CaO, (110) in-plane biaxial strain of -2.4% by HLE17 => calculated Eg^dir 4.779 eV; vs measured: unstrained CaO (NaCl structure, Fm-3m): smallest direct gap 6.88 eV (2 K, at X)